Calculated properties

With HISS, we obtain for a (110) film of BaInTaO5 (about 11 Å thick (on the ordered crystal's own axes), with Pb for the outermost Ba) a theoretical bandgap energy of 4.86 eV.

Calculations on Cu2In5GaP4S4 (I-42m) with PBEsol (remark: doubtful: the gap is so narrow that the bands may be crossed or inverted) yield a theoretical bandgap energy of 0.10 eV.

Calculations on the ordered LiBr0.5I0.5 (110) surface (I-42d) (d_slab = 6.4 Å) with HSEsol yield a theoretical bandgap energy of 5.54 eV.

With r2SCAN, we obtain for an atomically thin sheet of NbSn2S6 (R-3) (1 ML) a theoretical bandgap energy of 0.00 eV.

Calculations on ordered Mo0.75W0.25S2 (Imm2) with GW (G₀W₀@r2SCAN) yield a theoretical bandgap energy of 1.35 eV.

Calculations on the Sr4PbSe5 (100) surface (I4/m) (d_slab = 19.6 Å) with HISS+SOC yield a theoretical bandgap energy of 2.17 eV.

With HSEsol, we obtain for the (010) surface of Hg2ZnS3 (Cmc21) (10.5 Å film) a theoretical bandgap energy of 1.71 eV.

With HSE06, we obtain for the (10-11) surface of Ba4Au3 (R-3m) (9.4 Å film) a theoretical bandgap energy of 0.00 eV.

Calculations on Ag2In2Te3Se (C2) with PBEsol yield a theoretical bandgap energy of 0.00 eV.

With HSE03, we obtain for Mg8Sn2Se5STe4 (Pm) a theoretical bandgap energy of 0.70 eV.

Calculations on Sn4C2PSe (Amm2) with HSE06 yield a theoretical bandgap energy of 0.00 eV.

Calculations on a (10-10) film of CoPd (about 9 Å thick ({211} on the underlying cubic axes), with Cu for the outermost Pd) with HSE06 yield a theoretical bandgap energy of 0.00 eV.